Calculated properties

## thallium gallium oxide TlGaO2 (Ima2)
MACE-MPA-0 (machine-learned potential) results
average volume per atom: 16.6 Å3/atom